First-principles data

Q: What does r²SCAN give for monoclinic B₂Pd₂Rh₃ [C2/m, monoclinic] (remark: metallic, and in good metals electrons carry most of the heat)?
A: The B/G is 3.15, the vl is 5.38 km s⁻¹, the shear wave velocity is 2.54 km s⁻¹, the mean sound velocity vm is 2.86 km s⁻¹, the Debye temperature is 371 K and the κph,min is 1.1 W m-1 K-1.

Task: estimate the HSE06 result for triclinic Cl₁₀RuY₆ [P1̄, triclinic].
Answer: maximum magnitude of the atomic-sphere moment μ(Ru) 0.17 Bohr magnetons

Task: estimate the r2SCAN shifted to the HSE06 gap result for cubic K₂O₆SnU [Fm3̄m, cubic].
Answer: photon energy hν at the 10 per micron onset of direct absorption 4.51 eV, absorption coefficient at 589 nm from direct transitions 0.00 per μm and maximum theoretical PV efficiency for a 0.5-micrometer-thick absorber (direct absorption only) 0.0 %

Q: What does r²SCAN give for La4MgIn12 [Im-3m]?
A: The reflectivity at 450 nm is 62 %, the reflectivity at 550 nm is 69 %, the reflectivity at 633 nm is 69 % and the reflectivity at 650 nm is 70 %.

Q: What does r²SCAN give for SrY4Au5 [P4/mmm]?
A: The L* value is 71, the a* value is 8, the yellowness (b*) is 15 and the C* (CIELAB color) is 18.

Task: estimate the r²SCAN result for orthorhombic Cu₃STe₂ [Cmcm, orthorhombic].
Answer: nearest-neighbour Cu–S distance 2.27 angstrom and nearest-neighbour Cu–Te distance 2.52 angstrom

Q: What does r²SCAN give for tetragonal AsBaFIr [P4/nmm, tetragonal]?
A: The DOS at the Fermi level (SOC included) is 0.36 per eV per atom.

Task: estimate the r²SCAN result for rhombohedral AgLa₃Pd₈ [R3m, rhombohedral].
Answer: g(EF) 0.33 per eV per atom